DFT results

Sn3GeS2Se6 (P3m1), +2.4% uniaxial strain along [1-100]; SevenNet-0+D3(BJ) (machine-learned potential); volume: 24 Å³/atom
BaCaN12 (Pm); PET-OMat-S (machine-learned potential); elastic Debye temperature: 279.6 K
Nb2SnS2Se4 (P3m1); r2SCAN+D3(BJ); density of states within about 0.2 eV of the Fermi level: 0.486 states/eV per atom
Pd3Zn (Pmmm), on the lattice of Rh3Zn; rev-vdW-DF2; mean Fermi velocity: 3.414 10⁵ m/s
La3GaO (Pm-3m); PET-OMAD-S (machine-learned potential); lowest optical phonon at the zone centre (negative if imaginary): 43.66 cm⁻¹
SnHg₄Se₅ (I4̄), at the lattice parameters of SnCd₄Se₅; PBEsol; lowest optical phonon at the zone centre (negative if imaginary): 15.19 cm⁻¹
RbLi2F3 (Immm); PET-MAD-S 1.6 (machine-learned potential); lowest optical phonon at the zone centre (negative if imaginary): 114.4 cm⁻¹
CaLaPdCu (Amm2); r²SCAN; phonon-limited resistivity at 300 K: 35 μΩ cm
CsRb₂MgBr₅ (Immm); DD-r2SCANH+SOC; computed smallest direct gap: 6.798 eV
GaAl₃Sb₃As (Pmm2); optB88-vdW; volume: 29 Å³/atom
W₃Rh (Pm3̄m); r²SCAN; density of states within about 0.2 eV of the Fermi level: 0.945 states/eV per atom; mean Fermi velocity: 5.913 10⁵ m/s; Drude plasma energy (mean over directions): 7.940 eV; resistivity times mean free path, ρλ (mean over directions): 5.039 10⁻¹⁶ Ω m²
AgSF₆ (Fm3̄m); HSE06; density of states within about 0.2 eV of the Fermi level: 0.222 states/eV per atom; shear modulus (Hill average): 5.59 GPa; Young's modulus (Hill average): 15.47 GPa; elastic constant C11: 47.12 GPa; elastic constant C12: 9.71 GPa; elastic constant C44: 1.70 GPa